Sc6PSe3S2 in C2/m / r2SCAN meta-GGA / mean Bader charge (Sc): 1.62 e / mean Bader charge (P): -2.13 e / mean Bader charge (Se): -1.44 e / mean Bader charge (S): -1.64 e
HfMoCo4 in F-43m / r2SCAN meta-GGA / mean Bader charge (Hf): 1.55 e / mean Bader charge (Mo): 0.12 e / mean Bader charge (Co): -0.42 e
AuCuZr6 in No. 200 / r2SCAN meta-GGA / mean Bader charge (Zr): 0.67 e / mean Bader charge (Cu): -1.64 e / mean Bader charge (Au): -2.35 e
TcSO6F in P21/c / r2SCAN+rVV10 / mean Bader charge (Tc): 2.62 e / mean Bader charge (S): 4.12 e / mean Bader charge (O): -1.00 e / mean Bader charge (F): -0.72 e
MnSn3Br6Cl2 in C2/m / r2SCAN+U+rVV10 / mean Bader charge (Mn): 1.36 e / mean Bader charge (Sn): 1.26 e / mean Bader charge (Br): -0.63 e / mean Bader charge (Cl): -0.69 e
luzonite-type Ga3InN4 / r2SCAN meta-GGA / mean Bader charge (In): 1.54 e / mean Bader charge (Ga): 1.63 e / mean Bader charge (N): -1.61 e
sodium pentasulfide in No. 62 / r2SCAN meta-GGA / mean Bader charge (Na): 0.87 e / mean Bader charge (S): -0.35 e
Ag2Cs3RbSb2 in No. 6 / r2SCAN+rVV10 / mean Bader charge (Cs): 0.69 e / mean Bader charge (Rb): 0.73 e / mean Bader charge (Ag): -0.33 e / mean Bader charge (Sb): -1.07 e
CaCu3Ir4O12 in No. 204 / r2SCAN meta-GGA / mean Bader charge (Ca): 1.63 e / mean Bader charge (Cu): 1.21 e / mean Bader charge (Ir): 1.76 e / mean Bader charge (O): -1.02 e
Bi4Pd15Zr in No. 123 / r2SCAN meta-GGA / mean Bader charge (Zr): 1.83 e / mean Bader charge (Pd): -0.29 e / mean Bader charge (Bi): 0.63 e
Sr2TiSnO6 in C2/m / r2SCAN meta-GGA / mean Bader charge (Sr): 1.63 e / mean Bader charge (Ti): 2.36 e / mean Bader charge (Sn): 2.57 e / mean Bader charge (O): -1.36 e
AuCaInMg in No. 36 / r2SCAN meta-GGA / mean Bader charge (Ca): 1.37 e / mean Bader charge (Mg): 1.40 e / mean Bader charge (Au): -2.10 e / mean Bader charge (In): -0.67 e